Simulation summary

According to r2SCAN+SOC, negative charge carriers (e⁻) in Ti3Sn2O10 (space group Cmm2, no. 35) has a Seebeck coefficient at 300 K and a carrier concentration of 1e+18 cm⁻³ of -517 uV/K, a Seebeck coefficient at 300 K and a carrier concentration of 1e+19 cm⁻³ of -321 uV/K, a Seebeck coefficient at 300 K and a carrier concentration of 1e+20 cm⁻³ of -143 uV/K and a Seebeck coefficient at 300 K and a carrier concentration of 1e+21 cm⁻³ of -50 uV/K.
At the r2SCAN+SOC level, holes in Ag2InAlTe4 (space group I-4) (remark: The undoped crystal's own electrons and holes change the coefficient by 10 μV/K or more up to 10¹⁸ per cm³ at 900 K, and the second set's often at heavier doping and lower temperature too. Those values hang on the gap, and on giving electrons and holes the same relaxation time. r2SCAN usually makes a gap too narrow. HSE06 gives these bands a gap of 1.32 eV) shows a Seebeck coefficient at 900 K and a carrier concentration of 1e+18 cm⁻³ of 616 uV/K, a Seebeck coefficient at 900 K and a carrier concentration of 1e+19 cm⁻³ of 444 uV/K, a Seebeck coefficient at 900 K and a carrier concentration of 1e+20 cm⁻³ of 255 uV/K and a Seebeck coefficient at 900 K and a carrier concentration of 1e+21 cm⁻³ of 102 uV/K.